When a bilayer of GaSe-type In2SSe (S-In-In-Se from the bottom) on InSe midway between AbbA BccB and AbbA CaaC stacking (registry given bottom first, anions in caps, strained to a shared lattice constant a) is calculated with HSE06-D3(BJ) on r²SCAN+rVV10 geometries (remark: not checked against measurements; sensitive to the layer spacing, which this method didn't relax), the ΔE_stack w.r.t. AbbA BccB is 29.86 meV per unit cell.

We ran r²SCAN+rVV10 on a parallel bilayer of GaS with its upper layer shifted 1/6 of the cell's long diagonal from AbbA AbbA stacking (sites lettered from the bottom, anions in capitals, AbbA BccB is at 1/3) (remark: not checked against measurements) and found that its ΔE_stack w.r.t. AbbA BccB is 39.47 meV per unit cell, its distance from the top atomic plane of the lower layer to the bottom atomic plane of the upper layer is 3.545 Å and its electrostatic potential difference (vacuum above minus vacuum below) is -1.0 mV.

We ran r²SCAN+rVV10 on a parallel bilayer of GaSe in AbbA AbbA stacking (registry given bottom first, anions in caps) (remark: not checked against measurements) and found that its ΔE_stack w.r.t. AbbA BccB is 66.40 meV per unit cell and its distance from the top atomic plane of the lower layer to the bottom atomic plane of the upper layer is 3.963 Å.

When a parallel bilayer of InSe in AbbA AbbA stacking (biaxial strain ε = +4%, site order: bottom to top, uppercase = anion) is calculated with DFT-LDA (remark: not checked against measurements), the ΔE_stack w.r.t. AbbA BccB is 109.66 meV per unit cell and the distance from the top atomic plane of the lower layer to the bottom atomic plane of the upper layer is 3.716 Å.

We ran DFT-LDA on a parallel bilayer of GaSe-type AlTe on InSe in AbbA CaaC stacking (sites lettered from the bottom, anions in capitals, strained to a common lattice) (remark: not checked against measurements) and found that its ΔE_stack w.r.t. AbbA BccB is 2.05 meV per unit cell, its distance from the top atomic plane of the lower layer to the bottom atomic plane of the upper layer is 3.090 Å, its electrostatic potential difference (vacuum above minus vacuum below) is 195.3 mV, its interlayer shear mode of rigid layers is 14.3 cm-1 and its ω_LBM (rigid layers) is 24.9 cm-1.